DFT results

Within r2SCAN meta-GGA, NbWC2 in P-6m2 is found to have a length of lattice vector a of 3.117 angstrom and a lattice parameter c of 10.47 angstrom. MgZn2S3 in Cm was studied in DFT-LDA, where its length of lattice vector a equals 6.592 angstrom, its cell length b equals 11.43 angstrom, its lattice parameter c equals 6.606 angstrom, its D_calc equals 3.557 g cm⁻³, its mean nearest-neighbour distance equals 2.307 angstrom and its angle β between the conventional lattice vectors a and c equals 109.4 degrees. A Hf atom occupying an Y lattice site in NaLiY2S4 in C2/m (dopant: Hf, 25%) was studied in DFT (PBEsol), where its length of lattice vector a equals 12.90 angstrom, its cell length b equals 3.816 angstrom, its lattice parameter c equals 6.613 angstrom, its ⟨dNN⟩ (dopant site, 6-fold coordination) equals 2.582 angstrom and its per-atom volume change ΔV/V0 equals -3.831 %. Within DFT (PBE), P substituting for Te (next to 2 Cd and 2 Hg) in CdHgSTe in P2 (1 in 6) is found to have a length of lattice vector a of 7.743 angstrom, a cell length b of 4.225 angstrom, a lattice parameter c of 10.05 angstrom, a ⟨dNN⟩ (dopant site, 4-fold coordination) of 2.599 angstrom and a per-atom volume change ΔV/V0 of -3.115 %. Within DFT-LDA, VIrO4 in Cmmm is found to have a length of lattice vector a of 6.341 angstrom, a cell length b of 6.357 angstrom, a lattice parameter c of 2.966 angstrom, a D_calc of 8.533 g cm⁻³, a mean nearest-neighbour distance of 1.903 angstrom and a separation of the closest pair of atoms of 1.874 angstrom. TiWSn4 in Fdd2 was studied in DFT (PBEsol), where its length of lattice vector a equals 5.539 angstrom, its cell length b equals 9.548 angstrom, its lattice parameter c equals 18.85 angstrom, its D_calc equals 9.415 g cm⁻³, its mean nearest-neighbour distance equals 2.808 angstrom and its mean interatomic distance between tin and its 15 nearest neighbouring atoms equals 3.290 angstrom. F substituting for O (site 2 of 4) in HfZr2TiO8 in P2 (1 in 32) was studied in r2SCAN meta-GGA, where its length of lattice vector a equals 5.600 angstrom, its cell length b equals 5.603 angstrom, its lattice parameter c equals 5.912 angstrom, its ⟨dNN⟩ (dopant site, 3-fold coordination) equals 2.238 angstrom and its per-atom volume change ΔV/V0 equals 0.763 %. Ga substituting for Si (10-fold site) in Zr2TiNiSi4 in Pm (6.25% Ga) was studied in DFT (PBEsol), where its length of lattice vector a equals 5.076 angstrom, its cell length b equals 3.691 angstrom, its lattice parameter c equals 6.805 angstrom, its ⟨dNN⟩ (dopant site, 10-fold coordination) equals 2.647 angstrom and its per-atom volume change ΔV/V0 equals 0.528 %. Ga3AsSb2 in P3m1 was studied in DFT (PBEsol), where its length of lattice vector a equals 4.228 angstrom and its lattice parameter c equals 10.35 angstrom. Within DFT (PBEsol), Co3RuSi4 in R3 is found to have a length of lattice vector a of 6.319 angstrom and a lattice parameter c of 7.795 angstrom. Within r2SCAN meta-GGA, Zr3Ti2Si3 in P6_3/mcm is found to have a length of lattice vector a of 7.796 angstrom and a lattice parameter c of 5.326 angstrom. Within DFT (PBE), Zn4S3O in P-43m is found to have a length of lattice vector a of 5.241 angstrom.